Computed values

Bi at an Ni site in a-Ni60Nb40, averaged over sites
functional: r2SCAN
remark: not checked against measurements; a learned potential made the glass; only 1 site gave a value; sites were chosen for an easy hop of the host's atom
impurity–vacancy binding energy with a neighboring V_Ni (positive values mean attraction): 0.49 eV
ΔE‡ for the hop into a neighboring Ni vacancy: 0.18 eV

Hf at an Ni site in a-Ni55W45, averaged over sites
functional: RPBE on r2SCAN geometries
remark: not checked against measurements; a learned potential made the glass; some hops differ from the host atom's; only 2 sites gave a value; sites were chosen for an easy hop of the host's atom
impurity–vacancy binding energy with a neighboring V_Ni (positive values mean attraction): 0.32 eV

Pd at an Ni site in a-Ni50Ta50, averaged over sites
functional: PBEsol on r2SCAN geometries
remark: not checked against measurements; a learned potential made the glass; only 2 sites gave a value; sites were chosen for an easy hop of the host's atom
impurity–vacancy binding energy with a neighboring V_Ni (positive values mean attraction): 0.18 eV
ΔE‡ for the hop into a neighboring Ni vacancy: 1.51 eV

Ta at an Ni site in a-Ni50Ta50, averaged over sites
functional: RPBE on r2SCAN geometries
remark: not checked against measurements; a learned potential made the glass; only 2 sites gave a value; sites were chosen for an easy hop of the host's atom
impurity–vacancy binding energy with a neighboring V_Ni (positive values mean attraction): 0.19 eV